Simulation summary

Within r²SCAN+rVV10, PbLa5Te4 (I4/m) is found to have a formation energy of -1.7 eV/atom.
Within r²SCAN, MnCo₂Ga₈ (P4/mmm, tetragonal) is found to have a formation energy of 0.0 eV/atom.